crystal, symmetry, functional, Debye temperature from elastic wave velocities [K]
KNa2P, Pmmn, PBEsol, 270.6